With rev-vdW-DF2, we obtain for the reaction CH3CHCHCH2* → CH2CHCHCH2* + H* on Mo(110) a C-H bond length in the transition state (breaking bond) of 1.53 Å, a magnitude of the imaginary vibrational wavenumber at the saddle point, slab kept rigid of 967 cm-1, a total net Bader charge of the adsorbed species in the TS geometry of -1.03 e and a zero-point energy contribution to the forward activation barrier of -0.13 eV.
With rev-vdW-DF2, we obtain for the reaction Ir(EtCp)(cod)* → Ir(cyclo[C(CHCH3)CHCHCHCH])(cod)* + H* on Ir(111) precovered with 5.0 O per nm² (1.61 nm² cell, cod: 1,5-cyclooctadiene) a C-H bond length in the transition state (breaking bond) of 1.82 Å, a magnitude of the imaginary vibrational wavenumber at the saddle point, slab kept rigid of 259 cm-1, a total net Bader charge of the adsorbed species in the TS geometry of 0.42 e and a zero-point energy contribution to the forward activation barrier of -0.20 eV.